Simulation summary

Compound & Method & Result \\
\hline
N hopping along CH2(for O)-Al(for Si⁴⁺)-O at a Si(110)/SiO2 interface, model A (around 29: Si-O-Si 143° and 157°) at -1.2% strain & PET-MAD (a learned potential) & energy of formation relative to the atom in the silicon crystal -2.56 eV; reaction energy of the hop 7.06 eV \\
oxygen diffusion step along O–Si(IV)–O in non-crystalline SiO$_2$ with a vacant oxygen site (around site no. 3, where the Si–O–Si angles are 115° and 144°) & PET-MAD (a learned potential) & energy of formation relative to the atom in the silicon crystal 4.29 eV; migration energy 1.50 eV \\
N hopping along PH2(for O)-Al(for Si⁴⁺)-O at a Si(110)/SiO2 interface, model A (around 29: Si-O-Si 143° and 157°) at -1.2% strain & PET-MAD (a learned potential) & energy of formation relative to the atom in the silicon crystal -0.396 eV; reaction energy of the hop 3.90 eV \\
P diffusing in amorphous SiO$_2$ by the O-Si⁴⁺-O pathway (model B, site 27, Si-O-Si bond angles of 128° and 129°) & HSE06 & energy of formation relative to the atom in the silicon crystal 2.97 eV; reaction energy of the hop 1.03 eV; migration energy 1.03 eV \\
Si hopping along Si²⁺-O-Si⁴⁺ at a rough Si(001)/SiO2 interface (across 26: Si-O-Si 159°) & PET-MAD (a learned potential) & energy of formation relative to the atom in the silicon crystal 3.24 eV; reaction energy of the hop 0.964 eV \\
Si migration along the O–Pb–O pathway (Pb substituted for Si⁴⁺) at the Si(110)/SiO$_2$ interface (model B, around site 9, Si–O–Si angles of 130° and 122°) & PET-MAD (a learned potential) & energy of formation relative to the atom in the silicon crystal -4.29 eV; reaction energy of the hop 4.06 eV \\
arsenic jump along Ge-O-Si(IV), with Ge replacing Si(II), across Si-O-Si linkage no. 5 (130°) in Si(111)–SiO$_2$ interface model A at a strain of +0.4% & PET-MAD (a learned potential) & energy of formation relative to the atom in the silicon crystal 2.48 eV; reaction energy of the hop 1.03 eV \\
Si hopping along Si³⁺-O-Ge(for Si⁴⁺) at a Si(110)/SiO2 interface, model D (across 1: Si-O-Si 115°) & PET-MAD (a learned potential) & energy of formation relative to the atom in the silicon crystal 5.31 eV; reaction energy of the hop -2.17 eV \\
lead diffusing via Si⁰–Si³⁺–O at the SiO$_2$/Si(001) interface (model A, entry 5, Si–Si bond length 2.33 Å, Si–O–Si bond angle 131°) & PET-MAD (a learned potential) & energy of formation relative to the atom in the silicon crystal 3.06 eV; reaction energy of the hop 0.126 eV \\
Si hopping along CH2(for O)-Si⁴⁺-CH2(for O) at a Si(001)/SiO2 interface, model A (around 6: Si-O-Si 131° and 137°) & PET-MAD (a learned potential) & energy of formation relative to the atom in the silicon crystal 4.95 eV; reaction energy of the hop -2.03 eV \\
As hopping along Si¹⁺-Si¹⁺-O at a Si(110)/SiO2 interface, model A (entry 29: Si-Si 2.38 Å, Si-O-Si 143°) at -1.2% strain & PET-MAD (a learned potential) & energy of formation relative to the atom in the silicon crystal 3.00 eV; reaction energy of the hop 0.891 eV \\
Ge hopping along Si¹⁺-O-Pt(for Si⁴⁺) at a Si(110)/SiO2 interface, model D (across 16: Si-O-Si 140°) & PET-MAD (a learned potential) & energy of formation relative to the atom in the silicon crystal 1.26 eV; reaction energy of the hop 0.100 eV \\